Calculated properties

tetragonal Cu2LaYS4 (I-4m2) by r2SCAN => E_f -1.4 eV atom⁻¹
tetragonal YFeIn5 (P4/mmm) by PET-OMat-S (machine-learned potential) (remark: not the ground state) => E_f -0.2 eV atom⁻¹
RhNi7 (Fm-3m) by PET-OMat-S (machine-learned potential) => E_f 0.0 eV atom⁻¹
tetragonal RuCo8 (I4/mmm) by TM (remark: doubtful: it includes the strain energy of another functional's geometry) => E_f 0.1 eV atom⁻¹
rhombohedral CoNbO3 (R-3) by PBEsol (remark: not the ground state) => E_f -1.9 eV atom⁻¹
trigonal NiCu2 (P-3m1) by HSE06 (remark: doubtful: it includes the strain energy of another functional's geometry) => E_f 0.1 eV atom⁻¹
Pb4SSe2Te (R3m) by r2SCAN => E_f -0.6 eV atom⁻¹
monoclinic NbCo3NiAg (Cm), Cm ordered phase, 42% dissimilar pairs by r2SCAN (remark: doubtful) => E_f 0.0 eV atom⁻¹
tetragonal Nb2Mn (I4/mmm) by RPA@r2SCAN => E_f -0.1 eV atom⁻¹
tetragonal Cu2AuInTiSe4 (P-42m) by PET-OMat-S (machine-learned potential) => E_f -0.4 eV atom⁻¹
Pd3TeS3Se2 (P3m1) by r2SCAN+D3(BJ) => E_f -0.3 eV atom⁻¹
tetragonal PbInN (P4/nmm) by LDA => E_f 0.2 eV atom⁻¹